Simulation summary

DSH predicts that SrMgO<sub>2</sub> (P3<sub>1</sub>21, No. 152) has a calculated band gap of 6.6 eV.
HSE06 predicts that BeCd<sub>3</sub>TeS<sub>3</sub> (R3m, No. 160) has a calculated band gap of 2.0 eV.
HSE06 predicts that CsCuF<sub>5</sub> (C2/m, No. 12) (on the lattice of CsAgF5) has a calculated band gap of 0.0 eV.
r2SCANh+SOC gives MgGa2HfO6 (R3) (-2.4% uniaxial strain along [11-20]) a calculated band gap of 5.3 eV.
LDA predicts that Pd<sub>2</sub>AlSn<sub>3</sub> (Pn-3m, No. 224) has a calculated band gap of 0.0 eV.
M06-SX predicts that Sr<sub>2</sub>ZnAsBi (P2<sub>1</sub>/m, No. 11) has a calculated band gap of 0.7 eV.
HSE06 gives Ba<sub>3</sub>SrNb<sub>2</sub>O<sub>9</sub> (P-3m1, No. 164) (-1.2% biaxial strain in the (0001) plane) a calculated band gap of 4.5 eV.
r2SCANh predicts that SiTe2 (I-42d) (+0.8% uniaxial strain along [001]) has a calculated band gap of 1.8 eV.
DD-r2SCANH predicts that CuReO<sub>4</sub> (I-4, No. 82) has a calculated band gap of 3.6 eV.
HISS gives NaH<sub>3</sub>N<sub>3</sub>C<sub>3</sub>O<sub>3</sub>Cl (R3m, No. 160) (-2.25% biaxial strain in the (0001) plane) a calculated band gap of 7.3 eV.
rSCAN gives Ta2WNbP4 (P-6m2, No. 187) a calculated band gap of 0.0 eV.
DD-r2SCANH gives KScHf2O6 (Imm2) a calculated band gap of 6.5 eV.
HSE06 gives CdYAl (P6<sub>3</sub>/mmc, No. 194) a calculated band gap of 0.0 eV.
PBEsol gives InNbO<sub>4</sub> (P2<sub>1</sub>/c, No. 14) a calculated band gap of 2.1 eV.
r2SCAN+D4 gives CaGa3Al (I4mm) a calculated band gap of 0.0 eV.
HSE06 predicts that AgAlSe<sub>2</sub> (P3m1, No. 156) (-0.75% uniaxial strain along [1-100]) has a calculated band gap of 1.8 eV. Measurements on unstrained AgAlSe2 (chalcopyrite, I-42d) find a band gap of 2.55 eV.
HSE06 predicts that hcp Ca has a calculated band gap of 0.0 eV. When Ca (phase not stated) is measured, the band gap is 0 eV (metallic, no gap).
r2SCAN+D4 predicts that InGaS<sub>2</sub> (R3m, No. 160) (-1% uniaxial strain along [0001]) has a calculated band gap of 1.5 eV.
HSE06 predicts that NaClF2 (R-3m) has a calculated band gap of 4.2 eV.
WC predicts that Mg<sub>3</sub>ZnO<sub>4</sub> (C2/m, No. 12) (at 3 GPa) has a calculated band gap of 3.4 eV.
evGW0@r2SCAN gives Ge3Si (P3m1) (remark: doubtful) a calculated band gap of 0.8 eV.
HSE06 gives KBaSF (P4/nmm, No. 129) a calculated band gap of 3.8 eV.
mBJ gives delta-TaNO a calculated band gap of 2.6 eV. Measurements on TaNO (phase not stated) find a band gap of 2.4 eV (n-type).
HSE06+D3(BJ) predicts that CdHg<sub>3</sub>O<sub>4</sub> (Pm, No. 6) (+2% biaxial strain in the (010) plane, other dimensions held) has a calculated band gap of 1.5 eV.